Simulation summary

Within r2SCAN+rVV10, a surface Ir atom (bonded to 9 Ir, and to O of the adsorbate; level with the adsorbate-free surface's top heavy atom) beside intact adsorbed COS on clean Ir(111) (coverage 0.98 per nm²) (remark: at best metastable, as a reacted form is lower) is found to have a lower end of the Ir–Ir bond-length range of 2.64 angstrom, a longest Ir-Ir bond distance of 2.79 angstrom and an Ir–O bond length to the adsorbate of 2.26 angstrom.